{"compound": "Cs3AgO", "space_group": "P63/mmc", "system": "(10-10) surface", "method": "DFT (r2SCAN)", "ionization energy [eV]": 3.2}
{"compound": "orthorhombic barium calcium silicide BaCaSi(101) slab", "space_group": "Pnma", "method": "DFT (r2SCAN)", "ionization energy [eV]": 2.3}
{"compound": "Zn11P6S2", "space_group": "I-43m", "system": "(100) surface", "method": "r²SCAN+rVV10", "ionization energy [eV]": 5.4}
{"compound": "orthorhombic tungsten molybdenum sulfide WMoS4(010) slab", "space_group": "Pmm2", "method": "r²SCAN+rVV10", "ionization energy [eV]": 5.8}
{"compound": "triclinic beryllium nickel aluminum oxide Be4Ni3Al5O16(1-12) slab", "space_group": "P-1", "method": "DFT (r2SCAN)", "ionization energy [eV]": 6.7}
{"compound": "orthorhombic antimony mononitride (SbN)", "space_group": "Pca21", "system": "(010) facet", "method": "DFT (r2SCAN)", "ionization energy [eV]": 4.5}
{"compound": "Rh2O3(II)-type gallium sesquioxide(210) slab", "method": "DFT (r2SCAN)", "ionization energy [eV]": 7.7}
{"compound": "CdAlSbSe", "space_group": "Pmn21", "system": "(010) surface", "method": "r²SCAN+rVV10", "ionization energy [eV]": 4.9}
{"compound": "orthorhombic Na2P3Rb3Si(001) slab", "space_group": "Cmce", "method": "DFT (r2SCAN)", "ionization energy [eV]": 1.6}
{"compound": "cubic potassium thallium scandium fluoride KTl2ScF6(100) slab", "space_group": "Fm-3m", "method": "DFT (r2SCAN)", "ionization energy [eV]": 7.1}
{"compound": "triclinic MoNaO6Si2(10-1) slab", "space_group": "P-1", "method": "DFT (r2SCAN)", "ionization energy [eV]": 4.5}
{"compound": "La2MoO6", "space_group": "R-3", "system": "(0001) surface", "method": "DFT (r2SCAN)", "ionization energy [eV]": 7.0}